Calculated properties

V5MnRu2 [I4/mmm] was studied in DFT (r2SCAN), where its elastic constant C11 equals 271 GPa, its elastic constant C12 equals 99.9 GPa, its elastic constant C13 equals 52.9 GPa, its elastic constant C33 equals 358 GPa, its elastic constant C44 equals 78.0 GPa and its elastic constant C66 equals 135 GPa.